Formula  Symmetry  Functional  Remark  Excess enthalpy over a mechanical mixture of Imm2 In$_{2}$Ga$_{3}$P$_{5}$ and Imm2 Al$_{2}$Ga$_{3}$P$_{5}$ [meV per atom]
AlInGa3P5  Cm  optB88-vdW  doubtful: it includes the strain energy of another functional's geometry  2.701